First-principles data

| Formula | Case | Theory | Remark | Result |
|---|---|---|---|---|
| AlH(hfac)* → AlH* + hfac* on the Ru(0001) surface | hfac: hexafluoroacetylacetonate | RPBE//rev-vdW-DF2 | this method puts whole depositions too far uphill | reaction energy (each species adsorbed separately) 1.05 eV |
| SiClF$_3$* -> SiF$_3$* + Cl* on PtSi(011) with Si termination, in the b < a < c setting | - | RPBE//rev-vdW-DF2 | not checked against measurements | reaction energy (each species adsorbed separately) -1.22 eV |
| CoI* → Co* + I* on Si-terminated CoSi$_2$(111) | - | RPBE//rev-vdW-DF2 | this method puts whole depositions too far uphill | reaction energy (each species adsorbed separately) 0.00 eV |
| amorphous SiO$_2$ surface with an OH density of 4.1 nm⁻² | reaction [C7H17NO2Si]H* + HfCl4 → [C7H17NO2Si]HfCl3* + HCl at a full inhibitor layer of (3-aminopropyl)triethoxysilane (bound by APTES + H* → SiC7H18NO2* + C2H6O; 1.4 per nm²), surface cell area 1.45 nm² | optB88-vdW//r2SCAN+rVV10 | not checked against measurements; one patch of a glass that a learned potential made; the slab has a lower form | reaction energy (from the separated reactants to the separated products) 0.62 eV |
| surface reaction CCHCHCCO_ads → CCHCHC_ads + CO_ads over Rh(211) | - | r2SCAN+rVV10//rev-vdW-DF2 | not checked against measurements; the slab's lower magnetic state isn't used | reaction energy (each species adsorbed separately) -1.13 eV |
| surface reaction WO$_2$(C$_2$H$_4$)Cl_ads → WO$_2$Cl_ads + C$_2$H$_4$_ads over W(110) | - | rev-vdW-DF2 | this method puts whole depositions too far uphill | reaction energy (each species adsorbed separately) -0.32 eV |
| the reaction HCl* → Cl* + H* on Al-terminated RuAl(100) precovered with 20.5 O per nm² | 1.07 nm² cell | RPBE//rev-vdW-DF2 | not checked against measurements; the surface itself rearranges; the layer rearranges into a lower form than its reference; an adsorbed state may be short-lived; the layer has a lower arrangement that the search missed; may include a further rebuilding of the surface | reaction energy (each species adsorbed separately) -0.75 eV |
| breakdown of Mo(CO)₂(NO) already adsorbed on molybdenum (111) into Mo(CO)₂* and NO* | - | RPBE//rev-vdW-DF2 | this method puts whole depositions too far uphill | reaction energy (each species adsorbed separately) 0.05 eV |
| SiH$_2$Cl$_2$* dissociation to SiHCl$_2$* + H* on the NiSi(111) surface exposing both Ni and Si | - | r2SCAN+rVV10//rev-vdW-DF2 | not checked against measurements | reaction energy (each species adsorbed separately) -1.47 eV |
| amorphous HfO$_2$ surface with an OH density of 6.7 nm⁻² | reaction [C6H6N]* + MoCl5 → Cl* + [C6H6N]MoCl4 at a full inhibitor layer of aniline (bound by aniline + OH* → C6H6N* + H2O; 4.2 per nm²), surface cell area 1.19 nm² | r2SCAN+rVV10 | not checked against measurements; one patch of a glass that a learned potential made; the separated products may be too high | reaction energy (from the separated reactants to the separated products) -1.03 eV |
| the reaction SiHN(C(CH3)(NCH3))(CH3)* → SiN(C(CH3)(NCH3))(CH3)* + H* on Cu(111) | - | rev-vdW-DF2 | not checked against measurements | reaction energy (each species adsorbed separately) 0.01 eV |
| Si(100)-(2×1) with H-Si-Si-H surface dimers (one H per dimer atom) | reaction H2 → H* + H* (opening one of the surface's Si-Si bonds), surface cell area 1.18 nm² | HSE06-D3(BJ)//r2SCAN+rVV10 | not checked against measurements | reaction energy (from the separated reactants to the adsorbed products) -0.23 eV |